First-principles data

InAl₃P₄ (P4̄3m, no. 215), Se on the P site (Se_P), ordered phase of the alloy | DD-RSH-CAM (remark: a further charge may be stable; this method missed its lab check) | highest thermodynamically stable charge state: 1 e | minimum stable charge state: 0.00 e
second transition state in the aqueous cleavage of the Si-O bond of Si(OH)3-OPO(OH)2 (a cluster model of phosphosilicate glass) by water (helped by NH3), 3 further explicit waters, etchant at 1 mol/L, associative path; at this point: Si-O breaks | B3LYP-D4/C-PCM | length of the Si–O bond to the leaving group: 2.297 Å | magnitude of the imaginary wavenumber: 134 cm⁻¹
pristine Rh(111) slab, band of the Mo-F stretch of F bonded to Mo (one mode per cell) at the reacting site after the step MoF6 → MoF5* + F*, simulation cell of 1.0 nm² | PBEsol (remark: not checked against measurements; the product may have lower forms) | I_IR per cell (E ⊥ surface): 76 km/mol
quartz (SiO₂) (P3₂21, no. 154), S–Zr complex (S_O–Zr_Si), charge +3, spin 1/2, about C1 symmetry, nucleus: O with 1 Si at 1.66 Å and 1 Zr at 1.88 Å, 2.92 Å from the atom with the most spin | HSE06 | oxygen-17 hyperfine interaction tensor eigenvalue closest to zero: -4.99 MHz | ¹⁷O principal hyperfine coupling constant (middle by magnitude): -5.04 MHz | ¹⁷O A-tensor eigenvalue of largest magnitude: -12.5 MHz | core-polarization contribution to the ¹⁷O isotropic hyperfine coupling constant: 1.70 MHz
HCOOH adsorbed on fluorinated rutile SnO2(110), with 4.7 terminal F and 4.7 bridging F per nm², coverage 0.78 per nm², intact | r2SCAN+rVV10 | slab deformation energy: 0.89 eV | distortion energy of the adsorbate, E_dist,ads: 0.21 eV | adsorbate-surface interaction energy E_int at the adsorbed geometry: -1.84 eV | non-local van der Waals contribution to the adsorption energy: -0.23 eV | adsorption-induced change in zero-point energy: 0.06 eV | highest harmonic ν̃ of the adsorbate: 3262 cm⁻¹
H₃PO₄-assisted hydrolysis of the Si–N bond of SiF₂-NH in the SiF₂NH(SiH₂NH) ring (a silicon nitride cluster model) in aqueous solution, associative attack at 1 molar etchant, with 3 more water molecules included explicitly | ωB97M-V/C-PCM//B3LYP-D4 (remark: this method missed its lab check; another path, with a much lower barrier, may be taken instead; ωB97M-V's Si-N barriers are far below those from measured etch rates) | effective activation Gibbs energy at 25 °C (maximum rise above the lowest preceding minimum, reactants included): 50.0 kJ/mol | base-10 logarithm of the per-bond Eyring rate in s⁻¹ at 25 °C and an etchant concentration of 1 mol L⁻¹: 4.0
polar tetragonal (P4mm) BaTiO₃(001) slab between the (001) faces of two short-circuited aluminum electrodes, 16 cation planes thick, ending in TiO2 below and BaO above, fcc Al strained to fit the film, started as one domain, polarized away from the top interface | LDA on r2SCAN+rVV10 geometries (remark: the same calculation in HSE06 missed its lab check; an electrode reconstructed; carriers spilled into the film in r2SCAN+rVV10, so barriers and fields reflect a pinned band edge, not the interface) | n-type SBH (polarization away from the interface): -0.45 eV | electron SBH at the interface on the head side of the polarization vector: -0.15 eV | hole injection barrier at the electrode from which the polarization points away: 2.21 eV | Φ_p (P pointing toward the interface): 1.91 eV
the aqueous oxidation of the Si-Si bond of SiHF-Si on an edge of a ten-atom cage cut from silicon and capped with H, as on a (100) face (a cluster model of silicon) by H2O2 with NH3, 3 further explicit waters, etchant at 1 mol/L, its parts already together, multistep oxidation | r2SCAN-D4/SMD//B3LYP-D4 (remark: this method missed its lab check; in ωB97M-V/SMD it lies below a neighboring minimum, so is no barrier from that side) | Gibbs free energy of the first transition state (Si-O bond formation and H transfer) relative to the separated reactants at 25 °C: 20.4 kJ/mol
perovskite (BaZrO₃)_8 cell with 1 O missing and Sc occupying 2 of the Zr positions, lowest-energy config. found, stress = 0, SG P4/mmm, pseudocubic a ≤ b ≤ c | r2SCAN+rVV10 (remark: this method missed its lab check; functionals disagree on whether it's polar; its symmetry isn't settled) | soft TO mode frequency for E ∥ a: 124 cm⁻¹ | soft-mode frequency (E ∥ b): 124 cm⁻¹ | frequency of the soft mode polarized along c: 105 cm⁻¹ | relative contribution of the soft mode to the lattice dielectric constant along a: 0.34 | Δε_soft/ε_ion along b: 0.34 | soft-mode fraction of the ionic dielectric constant along c: 0.55
gaseous MgCp(CF3), name: (cyclopentadienyl)(trifluoromethyl)magnesium | PBE0-D3(BJ)//ωB97X-D3(BJ) (remark: not checked against measurements) | vertical ionization potential: 9.30 eV | adiabatic IP: 8.87 eV | electron affinity E(optimized neutral) − E(optimized anion): 0.50 eV | VDE (anion): 1.27 eV
monoclinic Ga₂O₃, Li–Li complex (Li_Ga–Liᵢ), charge -1, on the Ga site with 6 O at 1.94 to 2.08 Å, atom: Li with 4 O at 1.80 to 1.99 Å, 1 Li at 2.16 Å and 1 Ga at 2.33 Å, part of the defect | HSE06 ΔSCF on r2SCAN geometries (remark: such values missed their lab check, which had only other elements) | Li 1s core-level binding energy shift relative to substitutional Li on the Ga site in charge state -2: 0.54 eV
vitreous GeSe₂, reaction Se-Se + H2S → Se-SH + H-Se of one molecule with one Se-Se bond, at one 2.34 Å bond picked for a low transition state and for a low product, with the attacked Se bonded to 1 Se and 1 Ge, and the leaving Se to 1 Se and 1 Ge at an angle of 101° to the bond | transition-state theory on r2SCAN+rVV10 (remark: not checked against measurements; a learned potential made the glass; other bonds change too; a higher saddle may lie on the way; counted from a lower form of the glass; no tunnelling or back reaction) | log10 of the number of reactions per bond per second at 400 °C when equilibrated with the gas at 1 bar: -1.2 | log10 of the number of reactions per bond per second at 900 °C when equilibrated with the gas at 1 bar: 1.4
low-density amorphous structure of InGaZnO₄ at 5.53 grams per cubic centimetre, O atom (of a hydroxyl; neighbours Ga at 1.90 Å (which has 5 O), Zn at 2.10 Å (4 O), Zn at 2.13 Å (4 O); H at 0.993 Å; 0.99 Å from the defect) at interstitial H (charge +1; as a hydroxyl; nearest metals Ga at 2.3 Å, Zn at 2.4 Å, Zn at 2.5 Å, Zn at 2.5 Å and Ga at 2.9 Å) | r2SCAN ΔSCF (remark: a learned potential made the glass; without the cell's charged background, about 0.2 eV higher per unit of positive charge) | O 1s core-level binding energy shift relative to the O average in the defect-free film: 1.59 eV
Ni2Si (Pnma), Co2Si-type structure, axes b < a < c, in tension along [001], other stresses relaxed | RPBE | σ_true (tension, ε = 20.3%): 12.9 GPa | σ_true (tension, ε = 22.5%): 5.73 GPa
Pbcn ZrO₂ (010) slab in vacuum (6 cation layers), indexed with a = 5.0 Å, b = 5.6 Å, c = 5.2 Å, coverage of 1 H₂O per 26 Å² on each surface | HSE06 on r2SCAN+rVV10 geometries (remark: this method missed its lab check; the Pbcn crystal isn't quite a minimum; it may have no barrier to the lower form; sensitive to the arrangement of H; only metastable; the k-mesh can miss a band edge) | IP (bulk VBM, average of both sides): 8.36 eV
one additional Br atom incorporated in an amorphous Ti₃₅Si₂₂N₄₃ matrix, averaged over cells, tunneling neglected | RPBE + harmonic transition-state theory on rescaled r2SCAN geometries and vibrations (remark: not checked against measurements; a site's energy may be too low, if the glass itself settled; a saddle's energy may be too low, if the glass itself settled; a most stable site has a host atom moved to another place, and a lower one may have been missed; leaves out a cell with no converged saddle; for H in metallic glasses such barriers are mostly above the measured ones; a learned potential made the glass; may be off by several orders of magnitude) | log10 of the diffusion coefficient in m²/s at 25 °C: -87.2 | log10 of the diffusion coefficient in m²/s at 100 °C: -71.2 | log10 of the diffusion coefficient in m²/s at 400 °C: -42.8
c-In₂O₃, N interstitial (Nᵢ), charge state +3 | HSE06 (partly with r2SCAN force constants) + T-matrix (remark: not checked against measurements; the defect's scattering is probably a little low; a charged defect's resonance can depend on the cell's size; rough, as an atom is too loosely held to be harmonic) | lowest resonance frequency in phonon scattering from the phase shifts, including broad resonances: 2.5 THz
clean Si₀.₅Ge₀.₅(100)-p(2×2) with buckled dimers, P atom (bonded to 3 H, and to Si of the surface) of intact adsorbed PH3, areal coverage of 0.82 per square nanometer | HSE06 ΔSCF on r2SCAN+rVV10 geometries (remark: not checked against measurements; one random arrangement of the alloy) | P 2p3/2 chemical shift referenced to the phosphorus atom bonded to 3 H in the free PH₃ molecule: -0.20 eV
corundum (Al₂O₃), Fe interstitial (Feᵢ), charge +2, atom: Al with 6 O at 1.83 to 1.98 Å and 1 Fe at 2.22 Å, 2.2 Å from the defect | r2SCAN (remark: the ground state's spin is unsure) | Al Bader charge q (ground state): 2.49 e | change in Al Bader charge relative to the perfect crystal: -0.02 e
galena (PbS) (Fm3̄m, no. 225), Rh on the Pb site (Rh_Pb), optimal growth conditions for doping, Rh at -0.24 eV and Pb at -0.41 eV on a chemical-potential scale where the pure elements are 0 | r2SCAN+rVV10 with HSE06 band edges (remark: the defect may not keep this charge in a larger cell; not checked against measurements) | formation energy (charge +3, Fermi level at VBM): 1.95 eV | formation energy (charge +2, Fermi level at VBM): 1.70 eV
the gas-phase protolysis RuF5 + HBr → RuBrF4 + HF | ωB97M-V//ωB97X-D3(BJ) (remark: this method missed its lab check on activation energies) | ΔH‡ for the quartet channel at T = 298 K referenced to the isolated reactants: -55.9 kJ/mol
t-ZrO₂ (P42/nmc) doped with N and F at 1.56% and 1.56% of the anion positions, respectively, Zr₃₂O₆₂NF supercell, zero stress | r2SCAN+rVV10 (remark: this method missed its lab check) | relative energy (polar Pca2_1 phase = 0): 31.2 meV per formula unit
hydroxylated monoclinic HfO2(-111), with 2.3 terminal OH and 2.3 bridging OH per nm², Sn atom (in C6H18N3Sn; bonded to 3 N, and to 2 O of the surface) of the adsorbed product of the step O-H* + Sn(NMe2)4 → O-Sn(NMe2)3* + HNMe2, coverage 0.76 per nm² | r2SCAN+rVV10 (remark: the product may have lower forms) | shortest Sn-N bond distance: 2.05 Å | longest Sn–N bond: 2.14 Å | d_min(Sn_ads–O_surf): 1.96 Å | d_max(Sn–O_surf): 2.24 Å | height above the topmost non-hydrogen atom of the adsorbate-free surface: 0.9 Å
the reaction Ta(CH3)3Cl2* → Ta(CH3)2Cl2* + CH3* on Si-terminated TaSi2(10-12) precovered with 7.9 Cl per nm², 1.53 nm² cell | rev-vdW-DF2 (remark: this method missed its lab check on clean surfaces' barriers; the surface itself rearranges; counts from the reactant's rearranged layer; the top may be too high, as its layer is in a higher form than the reactant's; may include a further rebuilding of the surface; DFT didn't follow the whole path) | apparent activation barrier, referenced to the gas-phase reactant: 0.49 eV